First-principles data

| Compound | Case | Method | Mean Bader charge of Ge [e] | Mean Bader charge of Zr [e] | Mean Bader charge of O [e] |
|---|---|---|---|---|---|
| polar orthorhombic (Pca21) ZrO2 with Ge on 6.25% of the cation sites | clamped to the polar phase's (001) plane at -1% biaxial strain, in its own lowest orientation, one quasi-random Zr30Ge2O64 cell | r²SCAN+rVV10 | 2.52 | 2.69 | -1.34 |